1. SiO2 on Si(001) under 1.5% biaxial compression, O atom (bonded to 2 Si at 1.59 Å with an angle of 167°; 5.8 Å into the amorphous SiO2 from the interface) in a stack: HSE06 (remark: one small model of the interface) IAO-derived net atomic charge q(O) in the ground state -0.94 e
2. Si(001)/nitrided SiO₂/HfO₂ stack, O atom (bonded to 2 Si at 1.65 to 1.66 Å with an angle of 142°; 1.7 Å from the defect's centre; 0.1 Å into the amorphous SiO2 from the Si/SiO2 interface at the channel's upper face) at a Si dangling bond (backed by two Si and one O) (charge 0; spin moment 1 μB; 0.4 Å into the Si from the Si/SiO2 interface at the channel's upper face) in a stack: HSE06 (remark: one small model of the interface) IAO-derived net atomic charge q(O) in the ground state -0.87 e